Simulation summary

Ca2B2SiO7 in P-421m, +1% uniaxial strain along [100] by PBE0 -> computed min. direct gap 8.521 eV
SrPbCl6 in No. 148 by HSE -> computed min. direct gap 2.815 eV
GeSe2 in No. 122, ε_biax = -0.5% in the (110) plane by GGA-PBEsol -> computed min. direct gap 1.624 eV; vs experiment: unstrained GeSe2 (P21/c): band gap 2.5 eV (crystalline)
C8H7BrO2Ru in No. 2, at 6 GPa by GW (G₀W₀@r2SCAN) -> computed min. direct gap 4.468 eV
Ga3AlSb4 in No. 38 by GGA-PBEsol -> computed min. direct gap 0.158 eV
Sn3Si3N8 in No. 5, +0.5% uniaxial strain parallel to [001] by GW (G₀W₀@r2SCAN) -> computed min. direct gap 3.019 eV
Sr2SnI6 in R-3m, at 1 GPa by r2SCAN+D3(BJ) -> computed min. direct gap 2.325 eV
monoclinic benzene (C6H6) by DD-r2SCANH -> computed min. direct gap 7.186 eV
Mg2Cd5Te7 in R3m by GGA-PBEsol -> computed min. direct gap 0.964 eV
Be6CdHgS8 in F-43m by TPSSh -> computed min. direct gap 3.354 eV, median energy of optical transitions 7.767 eV
W2MoS4Te2 in No. 8, +2% uniaxial strain parallel to [010] by HSE06+D3(BJ) -> computed min. direct gap 1.817 eV
CdBi2S4 in No. 166 by DD-RSH-CAM -> computed min. direct gap 1.695 eV